DFT results

| Compound | Symmetry | Case | Theory | Direction-averaged surface stress (tensile positive) [N/m] |
|---|---|---|---|---|
| Ba2F5 | Ibam | (010) surface, ending in F over Ba | r²SCAN | -0.3 |
| NbFeAs | Pnma, no. 62 | (101) surface plane, terminated by NbAs over Nb | r²SCAN | 1.2 |
| TiCr2AlC2 | P63/mmc, no. 194 | (10-12) surface plane, terminated by Cr over half a layer of Al2C2, Cr, C and 2 Ti | r²SCAN | 1.8 |
| α″-Fe8N | - | (001) surface plane, terminated by half a layer of Fe over Fe | r²SCAN | 1.8 |
| La5V3O7S6 | Pmmn, no. 59 | (001) surface plane, terminated by S over 2 La | r²SCAN | 0.4 |
| Zr4N3 | I4/mmm | (100) surface, ending in Zr4N3 over Zr4N3 | r²SCAN | 3.8 |
| HfPtAl | P-62m | (10-10) surface, ending in Hf over Pt | r²SCAN | 1.5 |
| Fe3Rh4Zn | R-3m, no. 166 | (11-20) surface plane, terminated by Fe3Rh4Zn over Fe3Rh4Zn | r²SCAN | 2.4 |
| Ba2Ta15O32 | R-3, no. 148 | (01-12) surface plane, terminated by 2 O over O | r²SCAN | 1.4 |
| Na2MgSn | P63/mmc, no. 194 | (0001) surface plane, terminated by Na over MgSn | r²SCAN | 0.4 |
| B2 MnNi | Pm-3m, no. 221 | (110) surface plane, terminated by MnNi over MnNi | r²SCAN | 2.4 |
| Sr2ZnAl3 | Cm | (010) surface, ending in Sr2ZnAl3 over Sr2ZnAl3 | r²SCAN | 1.0 |
| CaY5Se6 | C2/m, no. 12 | (10-1) surface plane, terminated by CaY5Se6 over CaY5Se6 | r²SCAN | 1.9 |
| HfCuSiAs | P4/nmm | (100) surface, ending in HfCuSiAs over HfCuSiAs | r²SCAN | 1.5 |
| Mo | Im-3m | (211) surface, ending in Mo over Mo | r²SCAN | 2.5 |
| La2SiO4Se | Pbcm | (100) surface, ending in Se over La | r²SCAN | 1.4 |
| CaPd2As2 | I4/mmm | (101) surface, ending in half a plane of Ca over Pd | r²SCAN | 0.6 |
| BeBr2 | Ibam, no. 72 | (110) surface plane, terminated by Br over Br and 2 Be | r2SCAN+rVV10 | 0.0 |
| SmZn2Al2 | I4/mmm, no. 139 | (112) surface plane, terminated by Zn over SmAl2 | r²SCAN | 1.0 |
| Mg2CoIr5B2 | P4/mbm, no. 127 | (110) surface plane, terminated by half a layer of Co over MgIr2 | r²SCAN | 2.3 |
| C2H10CdCl4N2 | P21/c, no. 14 | (001) surface plane, terminated by HCl over H | r2SCAN+rVV10 | 0.2 |
| Mn2Ga2Ge | C2/m, no. 12 | (201) surface plane, terminated by Ga over Mn | r²SCAN | 0.4 |
| CaRh2In2 | P4/mbm, no. 127 | (100) surface plane, terminated by half a layer of Ca over RhIn | r²SCAN | 1.3 |
| Ta2MoO6 | C2/m, no. 12 | (110) surface plane, terminated by O over O and Ta | r²SCAN | -0.4 |